{"formula": "orthorhombic Hf0.5Zr0.5O2(100) film on an amorphous SiO2 substrate", "case": "O atom (bonded to 2 Si at 1.67 to 1.70 Å, 1 Zr at 2.48 Å and 1 Hf at 2.53 Å; 0.3 Å into the amorphous SiO2 from the interface) in a stack", "xc": "HSE06", "remark": "one small model of the interface; the alloy is an ordered stand-in", "ground-state intrinsic atomic orbital charge q_IAO of O [e]": -0.88}
{"formula": "Ba2Nb5O9", "sg": "P4/mmm", "case": "r2SCAN structure", "xc": "HSE06 + Boltzmann transport with a constant mean free path", "remark": "the same calculation in r2SCAN missed its lab check; so anisotropic that a polycrystal's value can lie far from the mean", "ordinary Hall coefficient R0 at 295 K in a weak field parallel to a (negative for electron-like carriers) [×10⁻¹⁰ m³/C]": -3.34, "ordinary weak-field Hall coefficient at 295 K with the field along the c axis (negative for electron-like carriers) [×10⁻¹⁰ m³/C]": -4.66, "295 K ordinary Hall coeff. (low field, avg. over directions, − for electrons, + for holes) [×10⁻¹⁰ m³/C]": -3.78}
{"formula": "B at the Σ9 (221)[1-10] symmetric tilt grain boundary in fcc Ir", "case": "substituting for Ir 0.9 Å from the boundary plane, one solute atom per 0.89 nm²", "xc": "r2SCAN", "remark": "this method missed its lab check; the solute relaxes over 1 Å off that site", "solute binding energy relative to an interstitial site in bulk Ir, negative if bound [eV]": -0.10}
{"formula": "a-Si3N4 slab terminated by NH2 (4.3 nm⁻²) and NH (4.3 nm⁻²)", "case": "reaction N-H* + Ru(tmm)(CO)3 → N-Ru(CO)3(tmm·H)* (Ru(tmm)(CO)3 = tricarbonyl(trimethylenemethane)ruthenium) at a full inhibitor layer of trichloro(propyl)silane (bound by Si(nPr)Cl3 + H* → SiC3H7Cl2* + HCl; 2.6 per nm²), less one molecule per cell,, 1.16 nm² supercell", "xc": "rev-vdW-DF2//r2SCAN+rVV10", "remark": "not checked against measurements; from a constrained structure, not a true saddle; its edge-sharing tetrahedra may be unusually reactive; one patch of a glass that a learned potential made; the slab has a lower form; the true top may be higher", "ETS relative to the separated reactants [eV]": 1.25, "activation energy Ea referenced to the adsorbed state [eV]": 1.69, "increase in TS energy caused by the inhibitor, relative to the uninhibited surface, each at its best site [eV]": 0.86}